NiTaO3 [#2] / r²SCAN+U (remark: without scattering by spins) / κL along a at 300 K (BTE, r2SCAN+U) 3.44 W/(m K) / b-axis lattice thermal conductivity κl at T = 300 K from Boltzmann transport theory at the r²SCAN+U level 3.83 W/(m K) / lattice thermal conductivity along the c axis at 300 K (BTE, r2SCAN+U) 2.96 W/(m K) / lattice thermal conductivity along the most conductive direction at 300 K (BTE, r2SCAN+U) 3.92 W/(m K) / directionally averaged isotopically pure lattice thermal conductivity κ_lat at 300 K from the Boltzmann transport equation with r²SCAN+U 3.41 W/(m K)
double perovskite strontium copper tellurate / r²SCAN+U (remark: without scattering by spins) / κL along a at 300 K (BTE, r2SCAN+U) 3.08 W/(m K) / b-axis lattice thermal conductivity κl at T = 300 K from Boltzmann transport theory at the r²SCAN+U level 3.08 W/(m K) / lattice thermal conductivity along the c axis at 300 K (BTE, r2SCAN+U) 2.40 W/(m K) / lattice thermal conductivity along the most conductive direction at 300 K (BTE, r2SCAN+U) 3.08 W/(m K) / directionally averaged isotopically pure lattice thermal conductivity κ_lat at 300 K from the Boltzmann transport equation with r²SCAN+U 2.86 W/(m K)
B1 manganese(II) oxide / r²SCAN+U (remark: without scattering by spins) / κL along a at 300 K (BTE, r2SCAN+U) 14.41 W/(m K) / b-axis lattice thermal conductivity κl at T = 300 K from Boltzmann transport theory at the r²SCAN+U level 14.41 W/(m K) / lattice thermal conductivity along the c axis at 300 K (BTE, r2SCAN+U) 14.41 W/(m K) / lattice thermal conductivity along the most conductive direction at 300 K (BTE, r2SCAN+U) 14.41 W/(m K) / directionally averaged isotopically pure lattice thermal conductivity κ_lat at 300 K from the Boltzmann transport equation with r²SCAN+U 14.41 W/(m K); vs expt.: thermal conductivity = 11 W/(m K) (298 K)
AuCrO4 [#2] / r²SCAN+U (remark: without scattering by spins) / κL along a at 300 K (BTE, r2SCAN+U) 10.02 W/(m K) / b-axis lattice thermal conductivity κl at T = 300 K from Boltzmann transport theory at the r²SCAN+U level 11.67 W/(m K) / lattice thermal conductivity along the c axis at 300 K (BTE, r2SCAN+U) 10.23 W/(m K) / lattice thermal conductivity along the most conductive direction at 300 K (BTE, r2SCAN+U) 15.08 W/(m K) / directionally averaged isotopically pure lattice thermal conductivity κ_lat at 300 K from the Boltzmann transport equation with r²SCAN+U 11.38 W/(m K)
Ag2GaCrO4 [#10] / r²SCAN+U (remark: without scattering by spins) / κL along a at 300 K (BTE, r2SCAN+U) 18.67 W/(m K) / b-axis lattice thermal conductivity κl at T = 300 K from Boltzmann transport theory at the r²SCAN+U level 22.14 W/(m K) / lattice thermal conductivity along the c axis at 300 K (BTE, r2SCAN+U) 34.92 W/(m K) / lattice thermal conductivity along the most conductive direction at 300 K (BTE, r2SCAN+U) 36.56 W/(m K) / directionally averaged isotopically pure lattice thermal conductivity κ_lat at 300 K from the Boltzmann transport equation with r²SCAN+U 26.18 W/(m K)
LiFeF3 [#36] / r²SCAN+U (remark: without scattering by spins) / κL along a at 300 K (BTE, r2SCAN+U) 7.38 W/(m K) / b-axis lattice thermal conductivity κl at T = 300 K from Boltzmann transport theory at the r²SCAN+U level 3.05 W/(m K) / lattice thermal conductivity along the c axis at 300 K (BTE, r2SCAN+U) 4.33 W/(m K) / lattice thermal conductivity along the most conductive direction at 300 K (BTE, r2SCAN+U) 7.38 W/(m K) / directionally averaged isotopically pure lattice thermal conductivity κ_lat at 300 K from the Boltzmann transport equation with r²SCAN+U 4.93 W/(m K)
brownmillerite Ca2Cr2O5 / r²SCAN+U (remark: without scattering by spins) / κL along a at 300 K (BTE, r2SCAN+U) 3.55 W/(m K) / b-axis lattice thermal conductivity κl at T = 300 K from Boltzmann transport theory at the r²SCAN+U level 3.94 W/(m K) / lattice thermal conductivity along the c axis at 300 K (BTE, r2SCAN+U) 3.58 W/(m K) / lattice thermal conductivity along the most conductive direction at 300 K (BTE, r2SCAN+U) 3.94 W/(m K) / directionally averaged isotopically pure lattice thermal conductivity κ_lat at 300 K from the Boltzmann transport equation with r²SCAN+U 3.70 W/(m K)
Cu2Cd3(AsO4)4 [P1] / r²SCAN+U / κL along a at 300 K (BTE, r2SCAN+U) 1.47 W/(m K) / b-axis lattice thermal conductivity κl at T = 300 K from Boltzmann transport theory at the r²SCAN+U level 1.31 W/(m K) / lattice thermal conductivity along the c axis at 300 K (BTE, r2SCAN+U) 1.63 W/(m K) / lattice thermal conductivity along the most conductive direction at 300 K (BTE, r2SCAN+U) 1.90 W/(m K) / MFP above which phonons contribute half of κL at 300 K from the Boltzmann transport equation with r²SCAN+U 22.1 nm / directionally averaged isotopically pure lattice thermal conductivity κ_lat at 300 K from the Boltzmann transport equation with r²SCAN+U 1.49 W/(m K)
LaMoO3 [#62] / r²SCAN+U (remark: without scattering by spins) / κL along a at 300 K (BTE, r2SCAN+U) 5.28 W/(m K) / b-axis lattice thermal conductivity κl at T = 300 K from Boltzmann transport theory at the r²SCAN+U level 4.98 W/(m K) / lattice thermal conductivity along the c axis at 300 K (BTE, r2SCAN+U) 5.35 W/(m K) / lattice thermal conductivity along the most conductive direction at 300 K (BTE, r2SCAN+U) 5.35 W/(m K) / directionally averaged isotopically pure lattice thermal conductivity κ_lat at 300 K from the Boltzmann transport equation with r²SCAN+U 5.25 W/(m K)
beta-zinc molybdate / r²SCAN+U / κL along a at 300 K (BTE, r2SCAN+U) 3.74 W/(m K) / b-axis lattice thermal conductivity κl at T = 300 K from Boltzmann transport theory at the r²SCAN+U level 1.97 W/(m K) / lattice thermal conductivity along the c axis at 300 K (BTE, r2SCAN+U) 5.69 W/(m K) / lattice thermal conductivity along the most conductive direction at 300 K (BTE, r2SCAN+U) 5.73 W/(m K) / MFP above which phonons contribute half of κL at 300 K from the Boltzmann transport equation with r²SCAN+U 7.2 nm / directionally averaged isotopically pure lattice thermal conductivity κ_lat at 300 K from the Boltzmann transport equation with r²SCAN+U 3.84 W/(m K)
Cu2NiO3 [#59] / r²SCAN+U (remark: without scattering by spins) / κL along a at 300 K (BTE, r2SCAN+U) 25.43 W/(m K) / b-axis lattice thermal conductivity κl at T = 300 K from Boltzmann transport theory at the r²SCAN+U level 20.07 W/(m K) / lattice thermal conductivity along the c axis at 300 K (BTE, r2SCAN+U) 15.59 W/(m K) / lattice thermal conductivity along the most conductive direction at 300 K (BTE, r2SCAN+U) 25.43 W/(m K) / directionally averaged isotopically pure lattice thermal conductivity κ_lat at 300 K from the Boltzmann transport equation with r²SCAN+U 20.74 W/(m K)
Li4Ni3Mn(PO4)4 [#6] / r²SCAN+U (remark: without scattering by spins) / κL along a at 300 K (BTE, r2SCAN+U) 3.84 W/(m K) / b-axis lattice thermal conductivity κl at T = 300 K from Boltzmann transport theory at the r²SCAN+U level 4.17 W/(m K) / lattice thermal conductivity along the c axis at 300 K (BTE, r2SCAN+U) 3.25 W/(m K) / lattice thermal conductivity along the most conductive direction at 300 K (BTE, r2SCAN+U) 4.17 W/(m K) / directionally averaged isotopically pure lattice thermal conductivity κ_lat at 300 K from the Boltzmann transport equation with r²SCAN+U 3.77 W/(m K)
ZnNiGe2O6 [#15] / r²SCAN+U (remark: without scattering by spins) / κL along a at 300 K (BTE, r2SCAN+U) 5.71 W/(m K) / b-axis lattice thermal conductivity κl at T = 300 K from Boltzmann transport theory at the r²SCAN+U level 5.99 W/(m K) / lattice thermal conductivity along the c axis at 300 K (BTE, r2SCAN+U) 8.34 W/(m K) / lattice thermal conductivity along the most conductive direction at 300 K (BTE, r2SCAN+U) 9.95 W/(m K) / directionally averaged isotopically pure lattice thermal conductivity κ_lat at 300 K from the Boltzmann transport equation with r²SCAN+U 7.07 W/(m K)
fresnoite-type Rb2V3O8 / r²SCAN+U (remark: without scattering by spins) / κL along a at 300 K (BTE, r2SCAN+U) 1.28 W/(m K) / b-axis lattice thermal conductivity κl at T = 300 K from Boltzmann transport theory at the r²SCAN+U level 1.28 W/(m K) / lattice thermal conductivity along the c axis at 300 K (BTE, r2SCAN+U) 0.42 W/(m K) / lattice thermal conductivity along the most conductive direction at 300 K (BTE, r2SCAN+U) 1.28 W/(m K) / directionally averaged isotopically pure lattice thermal conductivity κ_lat at 300 K from the Boltzmann transport equation with r²SCAN+U 1.00 W/(m K)
BaFe(PO4)2 [#12] / r²SCAN+U (remark: without scattering by electrons or spins; metallic, and in good metals electrons carry most of the heat; the lattice part leaves out scattering by electrons, so may be too high) / κL along a at 300 K (BTE, r2SCAN+U) 1.54 W/(m K) / b-axis lattice thermal conductivity κl at T = 300 K from Boltzmann transport theory at the r²SCAN+U level 2.28 W/(m K) / lattice thermal conductivity along the c axis at 300 K (BTE, r2SCAN+U) 1.42 W/(m K) / lattice thermal conductivity along the most conductive direction at 300 K (BTE, r2SCAN+U) 2.28 W/(m K) / directionally averaged isotopically pure lattice thermal conductivity κ_lat at 300 K from the Boltzmann transport equation with r²SCAN+U 1.74 W/(m K)
CoF2 [P42/mnm] / r²SCAN+U (remark: without scattering by spins) / κL along a at 300 K (BTE, r2SCAN+U) 8.56 W/(m K) / b-axis lattice thermal conductivity κl at T = 300 K from Boltzmann transport theory at the r²SCAN+U level 8.56 W/(m K) / lattice thermal conductivity along the c axis at 300 K (BTE, r2SCAN+U) 14.15 W/(m K) / lattice thermal conductivity along the most conductive direction at 300 K (BTE, r2SCAN+U) 14.15 W/(m K) / directionally averaged isotopically pure lattice thermal conductivity κ_lat at 300 K from the Boltzmann transport equation with r²SCAN+U 10.42 W/(m K)
NiMnF6 [R-3] / r²SCAN+U (remark: without scattering by spins) / κL along a at 300 K (BTE, r2SCAN+U) 8.35 W/(m K) / b-axis lattice thermal conductivity κl at T = 300 K from Boltzmann transport theory at the r²SCAN+U level 8.35 W/(m K) / lattice thermal conductivity along the c axis at 300 K (BTE, r2SCAN+U) 11.62 W/(m K) / lattice thermal conductivity along the most conductive direction at 300 K (BTE, r2SCAN+U) 11.62 W/(m K) / directionally averaged isotopically pure lattice thermal conductivity κ_lat at 300 K from the Boltzmann transport equation with r²SCAN+U 9.47 W/(m K)
ScCrO3 [Pnma] / r²SCAN+U (remark: without scattering by spins) / κL along a at 300 K (BTE, r2SCAN+U) 6.71 W/(m K) / b-axis lattice thermal conductivity κl at T = 300 K from Boltzmann transport theory at the r²SCAN+U level 5.80 W/(m K) / lattice thermal conductivity along the c axis at 300 K (BTE, r2SCAN+U) 5.40 W/(m K) / lattice thermal conductivity along the most conductive direction at 300 K (BTE, r2SCAN+U) 6.71 W/(m K) / directionally averaged isotopically pure lattice thermal conductivity κ_lat at 300 K from the Boltzmann transport equation with r²SCAN+U 6.01 W/(m K)
ZnMnSn2O6 [#146] / r²SCAN+U (remark: without scattering by spins) / κL along a at 300 K (BTE, r2SCAN+U) 6.71 W/(m K) / b-axis lattice thermal conductivity κl at T = 300 K from Boltzmann transport theory at the r²SCAN+U level 6.71 W/(m K) / lattice thermal conductivity along the c axis at 300 K (BTE, r2SCAN+U) 4.98 W/(m K) / lattice thermal conductivity along the most conductive direction at 300 K (BTE, r2SCAN+U) 6.71 W/(m K) / directionally averaged isotopically pure lattice thermal conductivity κ_lat at 300 K from the Boltzmann transport equation with r²SCAN+U 6.19 W/(m K)
copper(II) chromate (CuCrO4) [#63] / r²SCAN+U (remark: without scattering by spins) / κL along a at 300 K (BTE, r2SCAN+U) 6.46 W/(m K) / b-axis lattice thermal conductivity κl at T = 300 K from Boltzmann transport theory at the r²SCAN+U level 2.25 W/(m K) / lattice thermal conductivity along the c axis at 300 K (BTE, r2SCAN+U) 5.18 W/(m K) / lattice thermal conductivity along the most conductive direction at 300 K (BTE, r2SCAN+U) 6.46 W/(m K) / directionally averaged isotopically pure lattice thermal conductivity κ_lat at 300 K from the Boltzmann transport equation with r²SCAN+U 4.65 W/(m K)
Ni4(PO4)3 [I-42d] / r²SCAN+U (remark: without scattering by electrons or spins; metallic, and in good metals electrons carry most of the heat; the lattice part leaves out scattering by electrons, so may be too high) / κL along a at 300 K (BTE, r2SCAN+U) 7.17 W/(m K) / b-axis lattice thermal conductivity κl at T = 300 K from Boltzmann transport theory at the r²SCAN+U level 7.17 W/(m K) / lattice thermal conductivity along the c axis at 300 K (BTE, r2SCAN+U) 4.56 W/(m K) / lattice thermal conductivity along the most conductive direction at 300 K (BTE, r2SCAN+U) 7.17 W/(m K) / directionally averaged isotopically pure lattice thermal conductivity κ_lat at 300 K from the Boltzmann transport equation with r²SCAN+U 6.34 W/(m K)
sarcopside-type nickel(II) phosphate / r²SCAN+U (remark: without scattering by spins) / κL along a at 300 K (BTE, r2SCAN+U) 7.25 W/(m K) / b-axis lattice thermal conductivity κl at T = 300 K from Boltzmann transport theory at the r²SCAN+U level 10.24 W/(m K) / lattice thermal conductivity along the c axis at 300 K (BTE, r2SCAN+U) 7.85 W/(m K) / lattice thermal conductivity along the most conductive direction at 300 K (BTE, r2SCAN+U) 10.24 W/(m K) / directionally averaged isotopically pure lattice thermal conductivity κ_lat at 300 K from the Boltzmann transport equation with r²SCAN+U 8.51 W/(m K)
MgMo2O4 [Fd-3m] / r²SCAN+U (remark: without scattering by spins) / κL along a at 300 K (BTE, r2SCAN+U) 31.31 W/(m K) / b-axis lattice thermal conductivity κl at T = 300 K from Boltzmann transport theory at the r²SCAN+U level 31.31 W/(m K) / lattice thermal conductivity along the c axis at 300 K (BTE, r2SCAN+U) 31.31 W/(m K) / lattice thermal conductivity along the most conductive direction at 300 K (BTE, r2SCAN+U) 31.31 W/(m K) / directionally averaged isotopically pure lattice thermal conductivity κ_lat at 300 K from the Boltzmann transport equation with r²SCAN+U 33.84 W/(m K)
O1-cobalt dioxide [#164] / r²SCAN+U+rVV10 (remark: without scattering by spins) / κL along a at 300 K (BTE, r2SCAN+U) 235.96 W/(m K) / b-axis lattice thermal conductivity κl at T = 300 K from Boltzmann transport theory at the r²SCAN+U level 235.96 W/(m K) / lattice thermal conductivity along the c axis at 300 K (BTE, r2SCAN+U) 5.88 W/(m K) / directionally averaged isotopically pure lattice thermal conductivity κ_lat at 300 K from the Boltzmann transport equation with r²SCAN+U 159.65 W/(m K) / lattice thermal conductivity along the most conductive direction at 300 K (BTE, r2SCAN+U) 235.96 W/(m K)